Calculated properties

tetragonal Ba2PdIrO6 (I4/m, tetragonal) by r2SCAN meta-GGA -> iridium electric field gradient (V_zz) -19.2 ×10²¹ V/m², EFG asymmetry (Ir) 0.01
SrAu2Al5 (Immm) by r2SCAN meta-GGA -> gold electric field gradient (V_zz) -2.03 ×10²¹ V/m², EFG asymmetry (Au) 0.95
monoclinic LiGa(NH2)4 (P21, monoclinic) by r2SCAN+rVV10 and r2SCAN -> h⁺ polaron eff. mass 7.6 m0
Nb(100)/PbS(100) interface by r2SCAN+rVV10 with HSE06 band edges (remark: this method failed a lab check: a barrier's change between two metals on one substrate) -> E_c − E_F at the interface -0.04 eV
glassy Al3NO3, Cu(i) center, averaged over sites by HSE06 hybrid DFT (remark: this method missed its lab check in oxides; a learned potential made the glass) -> vertical (Franck–Condon) -1 → 0 transition level above the VBM 1.93 eV, vertical transition level (-1 → 0), depth below the conduction band minimum 2.65 eV
trigonal ordered W0.5Mo0.5S2 (P-3m1, trigonal) by HSE06+SOC -> intrinsic carrier concentration at 600 K 2.4e+14 cm⁻³
orthorhombic CaAuGa2Al (Imm2, orthorhombic) by r2SCAN meta-GGA -> magnitude of e²qQ/h at the Au site 243 MHz, position of the highest-frequency peak in the gold NQR spectrum 122 MHz
orthorhombic La2Ta3O8S2 (Pnnm, orthorhombic), N(O) center, 4g position, fractional coordinates 0.13, 0.55, 0, growth environment where the defect forms most readily by r2SCAN with HSE06 band edges (remark: further charges may be stable) -> defect formation energy at the valence band maximum (q = -1) 0.99 eV